Compound	Space group	System	Theory	Remark	Result	lab value
CO2	Pnma	P = 1.5 GPa	HSE06+D3	-	length of lattice vector a 8.786 Å; unit-cell edge length b 5.039 Å; cell length c 3.614 Å; mass density 1.827 g/cm³; average nearest-neighbor distance 1.161 Å; distance from carbon to the closest atom in its first coordination shell 1.161 Å	CO2 (dry ice, Pa-3) at ambient pressure: density = 1.563 g/cm³
CdGaBiSe	R3m	-	DFT-LDA	doubtful: it includes the strain energy of another functional's geometry	formation energy -0.23 eV per atom	-